r2SCAN+D4 predicts that Ga1 In1 N2 (P4/mmm) (remark: doubtful: it includes the strain energy of another functional's geometry) has an alloy formation enthalpy from the Fm-3m parent compounds GaN and InN of 137.0 meV per atom.

r2SCAN+D4 gives Ga1 In3 N4 (Pm-3m) (remark: doubtful: it includes the strain energy of another functional's geometry) an alloy formation enthalpy from the Fm-3m parent compounds GaN and InN of 90.28 meV per atom.